Simulation summary

Q: What does r²SCAN give for a neutral Al vacancy in Ni3Al (P63/mmc) (24-atom cell, Ni-rich)?
A: The formation energy is 2.00 eV.

Task: estimate the r²SCAN result for a neutral arsenic vacancy defect (site 2 of 3) in triclinic GaAlAsSb (P1) (36-atom supercell, elemental reference states).
Answer: formation energy 4.04 eV

Q: What does r2SCAN+D3(BJ)-ATM give for neutral antisite copper on the aluminum sublattice in hexagonal Nb₂Cu₃Al (P6₃/mmc) (36-atom supercell, elemental reference states) (remark: doubtful: it includes the strain energy of another functional's geometry)?
A: The formation energy is 1.41 eV.

Q: What does r2SCAN+SOC give for neutral interstitial carbon in orthorhombic Hf₂Ta₂C₃N (Pmmm) (32-atom supercell, elemental reference states) (remark: doubtful: it includes the strain energy of another functional's geometry)?
A: The formation energy is 3.76 eV.

Task: estimate the r²SCAN result for a neutral nickel vacancy defect (10-fold site) in tetragonal Ni₇GaP₂ (I4/mmm) (50-atom supercell, elemental reference states).
Answer: formation energy 0.96 eV

Task: estimate the r2SCAN-L result for neutral antisite hafnium on the iridium sublattice (12-fold site) in hexagonal HfIr₆Si₄ (P-6m2) (33-atom supercell, elemental reference states) (remark: doubtful: it includes the strain energy of another functional's geometry).
Answer: formation energy 1.79 eV

Q: What does PET-MAD-S 1.6 (machine-learned potential) give for a neutral Cu vacancy (8-fold site) in Zr2PdNiCu2Ga2 (P-4m2) (32-atom cell, from the pure elements)?
A: The formation energy is -0.20 eV.

Task: estimate the PBEsol result for neutral antisite yttrium on the ruthenium sublattice in tetragonal YRuSi (P4/nmm) (24-atom supercell, elemental reference states).
Answer: formation energy 2.80 eV

Q: What does HSE06 give for a neutral hydrogen interstitial in cubic HfFeCo₄ (F-43m) (24-atom supercell, elemental reference states) (remark: doubtful: it includes the strain energy of another functional's geometry)?
A: The formation energy is -0.06 eV.

Q: What does HSE06 give for a neutral Zr-on-Ti antisite (site 1 of 2) in Zr4Ti3N7 (P-1) (28-atom cell, from the pure elements) (remark: doubtful: it includes the strain energy of another functional's geometry)?
A: The formation energy is -0.13 eV.

Q: What does r2SCAN+SOC give for neutral antisite silver on the zinc sublattice (site 1 of 2) in tetragonal AgCuZn₂ (I-4m2) (36-atom supercell, elemental reference states)?
A: The formation energy is 0.29 eV.

Q: What does HSE06 give for a neutral aluminum vacancy defect in tetragonal CrAl (P4/nmm) (Al-rich case, periodic cell with 32 atoms) (remark: doubtful: it includes the strain energy of another functional's geometry)?
A: The formation energy is 2.66 eV.

Q: What does vdW-DF2 give for a neutral sulfur vacancy defect in hexagonal KCuS (P6₃/mmc) (24-atom supercell, elemental reference states) (remark: doubtful: it includes the strain energy of another functional's geometry)?
A: The formation energy is 2.93 eV.

Q: What does rev-vdW-DF2 give for a neutral Br vacancy in Sr2TeBr2 (P-3m1) (30-atom cell, from the pure elements)?
A: The formation energy is 4.15 eV.

Q: What does LDA give for a neutral rhodium vacancy defect in cubic KSrRhH₆ (F-43m) (36-atom supercell, elemental reference states) (remark: doubtful: it includes the strain energy of another functional's geometry)?
A: The formation energy is 4.67 eV.

Q: What does LDA give for a neutral boron interstitial in cubic Zr₃InC (Pm-3m) (40-atom supercell, elemental reference states) (remark: doubtful: it includes the strain energy of another functional's geometry)?
A: The formation energy is 0.05 eV.

Task: estimate the LDA result for neutral interstitial sulfur in trigonal VSnS₃Te (P3m1) (24-atom supercell, elemental reference states) (remark: doubtful: it includes the strain energy of another functional's geometry).
Answer: formation energy 1.64 eV

Task: estimate the MACE-MPA-0 (machine-learned potential) result for a neutral Ge vacancy in Zr3Ti3Ge2P (P-62m) (27-atom cell, from the pure elements).
Answer: formation energy 3.88 eV

Q: What does r2SCAN+D3(BJ) give for a neutral platinum vacancy defect (5-fold site) in tetragonal La₂RuPt₃As₄ (P-4m2) (30-atom supercell, elemental reference states)?
A: The formation energy is 1.53 eV.

Task: estimate the LDA result for a neutral sulfur vacancy defect (2-fold site) in monoclinic Sb₂S₂Se (C2/m) (30-atom supercell, elemental reference states) (remark: doubtful: it includes the strain energy of another functional's geometry).
Answer: formation energy 1.83 eV

Task: estimate the HSE06 result for a neutral oxygen vacancy defect in cubic MgCu₆O₈ (Fm-3m) (30-atom supercell, elemental reference states) (remark: doubtful: it includes the strain energy of another functional's geometry).
Answer: formation energy 1.15 eV

Q: What does r2SCAN+D3(BJ) give for a neutral F vacancy (site 2 of 3) in BaTiF5 (C2/c) (42-atom cell, from the pure elements)?
A: The formation energy is 6.30 eV.

Q: What does TM give for a neutral N vacancy (site 5 of 8) in Y4Sc3InN8 (R3m) (48-atom cell, from the pure elements) (remark: doubtful: it includes the strain energy of another functional's geometry)?
A: The formation energy is 3.40 eV.

Task: estimate the HSE06 result for a neutral sulfur vacancy defect (site 4 of 6) in monoclinic Cd₅ZnS₆ (Pm) (24-atom supercell, elemental reference states) (remark: doubtful: it includes the strain energy of another functional's geometry).
Answer: formation energy 3.10 eV